First-principles data

1. C2GaInV4(11-20) (space group P-6m2, #187), film 4.4 angstroms in thickness: HSE06 work function 4.2 eV
2. Fe2V3(101) (space group P4/mmm, #123), film 11.2 angstroms in thickness: PBEsol (remark: doubtful) work function 4.4 eV
3. CoHfNiZr(110) (space group Amm2, #38), film 6.3 angstroms in thickness: PBEsol work function 4.1 eV
4. Hf3Zr2Mn (space group Cmmm), (100) surface, 9.7 Å film: TM work function 4.0 eV
5. Ru2Ti3W(110) (space group P4/mmm, #123), film 6.5 angstroms in thickness: PBEsol work function 4.7 eV
6. UCuSb2 (space group P4/nmm), (101) surface, 3.9 Å film: PBEsol+SOC work function 4.3 eV
7. NbPd8Ti2(100) (space group C2/m, #12), film 13.2 angstroms in thickness: HSE06 work function 3.6 eV
8. P2Pd8Sb(100) (space group C2/m, #12), film 3.5 angstroms in thickness: PBEsol work function 4.7 eV
9. Ag2BaBi2(100) (space group P4/nmm, #129), film 7.4 angstroms in thickness: r2SCAN+SOC work function 3.8 eV
10. IrMnTiZn(110) (space group F-43m, #216), film 8.5 angstroms in thickness: r2SCAN+rVV10 (remark: doubtful) work function 4.7 eV
11. Al2CuSc3(101) (space group P4/mmm, #123), film 12.3 angstroms in thickness: vdW-DF3-opt2 work function 3.7 eV
12. NbW4S10 (space group Cm), sheet, 1 layer: r2SCAN+D3(BJ) work function 5.9 eV
13. RuTa, slab cut parallel to the (010) plane, ca. 10 Å thick, outermost ruthenium exchanged for nickel: HSE06 work function 5.0 eV
14. LaPtAs (space group P-6m2), (11-20) surface, 8.7 Å film: PBEsol work function 3.7 eV
15. In2Ni2Sr, slab cut parallel to the (001) plane, ca. 10 Å thick, in the ordered crystal's own setting, outermost In sites occupied by Tl: BLYP work function 3.7 eV
16. NiO4V(001) (space group C2/m, #12), film 12.0 angstroms in thickness: PBEsol work function 6.3 eV
17. Ge2NiZr2(010) (space group C2/m, #12), film 7.9 angstroms in thickness: r2SCAN work function 4.2 eV
18. BiGaO4(100) (space group Cmmm, #65), film 9.9 angstroms in thickness: r2SCAN work function 7.2 eV
19. Al3CoCu2Hf2Zr(010) (space group Amm2, #38), film 5.6 angstroms in thickness: HSE12s work function 3.4 eV
20. Nb3Te2 (space group I4/mmm, #139), 2D sheet, 2L: r2SCAN+rVV10 (remark: doubtful) work function 3.9 eV
21. beta-O2Pt(100) (space group Pnnm, #58), film 8.9 angstroms in thickness: r2SCAN+D3(BJ) work function 6.8 eV
22. SrLaIr2Ge4 (space group Amm2), (010) surface, 4.4 Å film: PBEsol work function 3.0 eV
23. AuIn2Pd2(100) (space group P4/mbm, #127), film 3.7 angstroms in thickness: PBEsol work function 4.6 eV
24. YRu2GeSi, (100) film, about 8 Å thick, with Co for the outermost Ru: SOGGA work function 4.2 eV
25. NbNi8, slab cut parallel to the (100) plane, thickness ≈ 11 Å, indexed as {110} in the underlying cubic cell, Co substituted for the outermost Ni: r2SCAN work function 4.3 eV
26. BaPd2Sb2, slab cut parallel to the (100) plane, ca. 7 Å thick, outermost palladium exchanged for copper: PBEsol work function 3.8 eV
27. CrV3W(001) (space group C2/m, #12), film 5.8 angstroms in thickness: HSE06 work function 3.8 eV
28. Al3PdSr, slab cut parallel to the (100) plane, ca. 13 Å thick, outermost aluminum exchanged for tin: r2SCAN work function 3.9 eV
29. Ir5V(100) (space group Cmmm, #65), film 3.8 angstroms in thickness: PBEsol work function 5.3 eV
30. Ti2Ta, (10-11) film, about 9 Å thick, with Sc for the outermost Ti: PBEsol work function 3.7 eV
31. SbTbZr(100) (space group I4/mmm, #139), film 4.2 angstroms in thickness: PBEsol work function 3.4 eV
32. AuCa3Pt2(100) (space group Cmmm, #65), film 4.9 angstroms in thickness: r2SCAN (remark: doubtful) work function 2.7 eV